Computed values

Task: estimate the r²SCAN+rVV10 result for the removal of one surface atom as W(g) on initially unpassivated tungsten (110) surface with oxygen adsorbed to an areal density of 7.1 atoms/nm² (0.85 nm² slab cell) (remark: not checked against measurements; an upper bound).
Answer: energy of removal at the most favourable site found, using surface ligands where any are needed 9.78 eV

Q: What does rev-vdW-DF2//r²SCAN+rVV10 give for the removal of one surface atom as H2O(g) on pristine rutile TiO2(110) after adsorption of 3.5 HF/nm² (1.15 nm² slab cell) (remark: not checked against measurements; a rebuilt layer, which a real surface needn't reach; an upper bound; sensitive to the slab's thickness)?
A: The energy of removal at the most favourable site found, using surface ligands where any are needed is 1.07 eV.

Task: estimate the RPBE//r²SCAN+rVV10 result for the removal of one surface atom as SiH3(g) on Si(110):H with one H on every top-layer Si atom, plus 9.6 adsorbed H per nm² (1.25 nm² slab cell) (remark: not checked against measurements; a rebuilt layer, which a real surface needn't reach; an upper bound).
Answer: energy of removal at the most favourable site found, using surface ligands where any are needed 2.89 eV

Task: estimate the RPBE//r²SCAN+rVV10 result for the removal of one surface atom as PCl3(g) on Cl adsorbed on clean InP(110), coverage 4.1 nm⁻² (1.47 nm² slab cell) (remark: not checked against measurements; a rebuilt layer, which a real surface needn't reach; an upper bound).
Answer: energy of removal at the most favourable site found, using surface ligands where any are needed 2.90 eV

Task: estimate the RPBE//r²SCAN+rVV10 result for the removal of one surface atom as Ru(g) on initially unpassivated ruthenium (10-10) surface with oxygen adsorbed to an areal density of 13.1 atoms/nm² (0.92 nm² slab cell) (remark: not checked against measurements; an upper bound; r2SCAN+rVV10's magnetism here may be an artefact).
Answer: energy of removal at the most favourable site found, using surface ligands where any are needed 7.12 eV

Q: What does r²SCAN+rVV10 give for the removal of one surface atom as SiF4(g) on Si0.5Ge0.5(100)(2×1) with one H on each dimer atom and 4.9 HF per nm² adsorbed onto it (1.23 nm² slab cell) (remark: not checked against measurements; a rebuilt layer, which a real surface needn't reach; an upper bound; one random arrangement of the alloy)?
A: The energy of removal at the most favourable site found, using surface ligands where any are needed is 2.19 eV.

Task: estimate the r²SCAN+rVV10 result for the removal of one surface atom as H2O(g) on hydroxyl-terminated alpha-Al2O3 (0001) (15.3 bridging OH per nm²) at a HF coverage of 2.9 per nm² (1.37 nm² slab cell) (remark: not checked against measurements; a rebuilt layer, which a real surface needn't reach; an upper bound).
Answer: energy of removal at the most favourable site found, using surface ligands where any are needed 0.71 eV

Q: What does r²SCAN+rVV10 give for the removal of one surface atom as AlI(g) on initially unpassivated aluminum (111) surface with iodine adsorbed to an areal density of 1.2 atoms/nm² (0.83 nm² slab cell) (remark: not checked against measurements; an upper bound)?
A: The energy of removal at the most favourable site found, using surface ligands where any are needed is 2.93 eV.

Q: What does rev-vdW-DF2//r²SCAN+rVV10 give for the removal of one surface atom as TiO(g) on originally bare TiN(100) in which 1.4 N per nm² were replaced by 2 O apiece (0.71 nm² slab cell) (remark: not checked against measurements; a rebuilt layer, which a real surface needn't reach; an upper bound)?
A: The energy of removal at the most favourable site found, using surface ligands where any are needed is 6.80 eV.

Task: estimate the rev-vdW-DF2//r²SCAN+rVV10 result for the removal of one surface atom as SiCl4(g) on α-quartz SiO2(0001), 9.7 geminal silanols/nm², after 9.7 OH/nm² were exchanged for Cl (1.44 nm² slab cell) (remark: not checked against measurements; a rebuilt layer, which a real surface needn't reach; an upper bound).
Answer: energy of removal at the most favourable site found, using surface ligands where any are needed 0.04 eV

Task: estimate the rev-vdW-DF2//r²SCAN+rVV10 result for the removal of one surface atom as HfBr4(g) on surface obtained by adsorbing 10.0 HBr per nm² on bare a-HfO2 (1.20 nm² slab cell) (remark: not checked against measurements; a rebuilt layer, which a real surface needn't reach; an upper bound; one patch of a glass that a learned potential made).
Answer: energy of removal at the most favourable site found, using surface ligands where any are needed 1.35 eV

Q: What does rev-vdW-DF2//r²SCAN+rVV10 give for the removal of one surface atom as NH3(g) on β-Si3N4(0001) bearing 6.0 NH2 and 6.0 NH per nm², following the adsorption of 0.7 HCl per nm² (1.50 nm² slab cell) (remark: not checked against measurements; an upper bound)?
A: The energy of removal at the most favourable site found, using surface ligands where any are needed is 0.57 eV.

Task: estimate the rev-vdW-DF2//r²SCAN+rVV10 result for the removal of one surface atom as GaBr3(g) on HBr-adsorbed β-Ga2O3(010) (rearranged, initially clean, 10.2 molecules/nm²) (1.37 nm² slab cell) (remark: not checked against measurements; a rebuilt layer, which a real surface needn't reach; an upper bound).
Answer: energy of removal at the most favourable site found, using surface ligands where any are needed 0.94 eV

Task: estimate the r²SCAN+rVV10 result for the removal of one surface atom as SiF(g) on (0001) face of 4H-SiC, each outermost silicon atom capped by one OH, after exchanging 6.1 OH per square nanometer for fluorine (0.98 nm² slab cell) (remark: not checked against measurements; an upper bound; on the hexagonally stacked one of this polytype's two terraces; the starting surface has a lower form).
Answer: energy of removal at the most favourable site found, using surface ligands where any are needed 9.69 eV

Task: estimate the rev-vdW-DF2//r²SCAN+rVV10 result for the removal of one surface atom as GaF3(g) on OH-terminated a-InGaZnO4 with 5.2 HF/nm² adsorbed (rearranged structure) (1.16 nm² slab cell) (remark: not checked against measurements; a rebuilt layer, which a real surface needn't reach; an upper bound; one patch of a glass that a learned potential made).
Answer: energy of removal at the most favourable site found, using surface ligands where any are needed 4.00 eV

Q: What does HSE06//r²SCAN+rVV10 give for the removal of one surface atom as Ge(g) on initially unpassivated, dimerized germanium (100) in the buckled p(2×2) structure, after adsorbing 3.1 oxygen atoms per nm² (1.28 nm² slab cell) (remark: not checked against measurements; a rebuilt layer, which a real surface needn't reach; an upper bound)?
A: The energy of removal at the most favourable site found, using surface ligands where any are needed is 4.10 eV.